DFT results

Q: What does PBEsol give for Vac_Nb⁰ (site 2 of 3) in tantalum niobium carbide (TaNb5C3) (space group R3, No. 146) (relative to the pure elements, supercell of 36 atoms)?
A: The formation energy is 5.20 eV.

Q: What does r2SCAN+SOC give for the (11-20) surface plane of Zr-Au-In compound ZrAuIn (space group P63mc, No. 186) (film thickness 11.4 Å)?
A: The work function is 4.46 eV.

Q: What does r2SCAN give for Rb2Na3Br5 (space group C2/m)?
A: The volume is 32.7 Å³/atom.

Task: estimate the PBEsol result for the (010) surface of Sc2S2Te (space group Immm) (12.6 Å film).
Answer: surface energy 0.43 J/m2

Q: What does HSE06 give for the Y-Pd-In-Sn compound Y6Pd3In22Sn2 (space group P2, No. 3) (distant dopant pair) (remark: doubtful: it includes the strain energy of another functional's geometry)?
A: The interaction energy of the pair (negative for attraction) is 0.281 eV.

Task: estimate the HSE06 result for the Sr-Ru-Ir-Ga compound SrRuIr2Ga4 (space group R-3m, No. 166).
Answer: density of states within about 0.4 eV of the Fermi level 0.282 states/eV per atom

Q: What does PBEsol give for the (101) surface plane of hafnium nickel silicide (Hf4NiSi) (space group P4/mcc, No. 124) (film thickness 8.0 Å)?
A: The surface energy is 2.17 J/m2.

Q: What does LDA give for Vac_La⁰ in ordered LaCuGe0.5Sn0.5 (space group P-6m2, No. 187) (24-site supercell) (remark: doubtful)?
A: The density of states within about 0.4 eV of the Fermi level is 0.604 states/eV per atom.

Task: estimate the HSE06 result for Vac_N⁰ (site 2 of 3) in K2BaCuN6O12 (space group Fmmm, No. 69) (44-site supercell) (remark: doubtful: the cell isn't fully relaxed).
Answer: theoretical widest gap near the Fermi level 2.551 eV, theoretical gap between filled and empty levels 2.551 eV, net spin moment of the cell 3 μB and largest spin moment on one atom 0.663 μB

Q: What does N12 give for Co_Ir in Hf-Mn-Ir compound Hf2MnIr (space group P4/mmm, No. 123) (1 of 8 replaced) (remark: doubtful: it includes the strain energy of another functional's geometry)?
A: The substitution energy is 1.06 eV.

Task: estimate the HSE06 result for a (100)-oriented BaMgPF surface (space group P4/nmm, No. 129) (film thickness 8.6 Å).
Answer: electron affinity 2.07 eV

Task: estimate the r2SCAN result for hafnium manganese indium sulfide (HfMnInS3) (space group Cmcm, No. 63) (remark: not the ground state).
Answer: density of states within about 0.4 eV of the Fermi level 0.288 states/eV per atom, spin polarisation near the Fermi level -86.98 % and largest spin moment on one atom 3.937 μB

Task: estimate the HSE06 result for Vac_B⁰ (site 1 of 2) in ordered In0.5Al0.5BN2 (space group Pm, No. 6) (32-site supercell).
Answer: theoretical widest gap near the Fermi level 1.903 eV, theoretical gap between filled and empty levels 0.486 eV, net spin moment of the cell 3 μB and largest spin moment on one atom 0.543 μB

Task: estimate the HSE12 result for AgCuIn2Se2Te2 (space group C2, No. 5).
Answer: theoretical band gap 1.12 eV

Task: estimate the r2SCAN result for the Mg-Bi compound Mg4Bi3 (space group I-43d, No. 220).
Answer: density of states within about 0.4 eV of the Fermi level 0.484 states/eV per atom

Q: What does PBEsol give for hafnium niobium molybdenum carbide (HfNb2MoC4) (space group C2/m, No. 12)?
A: The formation energy is -0.56 eV/atom.